DFT results

compound, space group, functional, formation energy [eV per atom]
Al4N2PAs, "Pmm2, no. 25", PET-MAD-S 1.6 (machine-learned potential), -0.80